DFT results

r²SCAN gives the rubidium cadmium zirconium oxide Rb2CdZrO4 (space group No. 82) (same cell size and shape as K2CdZrO4) (remark: without LO-TO splitting) an ω_max(Γ) of 753 1/cm.

GGA-PBEsol predicts that KB2BiO6 (space group No. 148) (remark: without LO-TO splitting) has an ω_max(Γ) of 1205 1/cm.

PET-OMAD-S+D3(BJ) (machine-learned potential) gives KIBr2 (space group No. 166) (remark: without LO-TO splitting) an ω_max(Γ) of 174 1/cm.

HSE12s predicts that TaRu2In (space group Fm-3m) (remark: without LO-TO splitting) has an ω_max(Γ) of 246 1/cm.

GGA-PBEsol gives Li2TeF6 (space group No. 162) (remark: without LO-TO splitting) an ω_max(Γ) of 511 1/cm.

r²SCAN predicts that LiPd2In (space group Fm-3m) (remark: without LO-TO splitting) has an ω_max(Γ) of 345 1/cm.

r²SCAN gives the Zr-Ni compound ZrNi5 (space group No. 65) (uniaxially strained by +1.6% along [010]) (remark: without LO-TO splitting) an ω_max(Γ) of 259 1/cm.

GGA-PBEsol predicts that MgHg3ZnS5 (space group R3m) (remark: without LO-TO splitting) has an ω_max(Γ) of 365 1/cm.